{"formula": "monoclinic AgCdI3", "sg": "C2/m", "xc": "PBEsol", "mean distance from I to its 3 nearest neighbours [Å]": 2.895}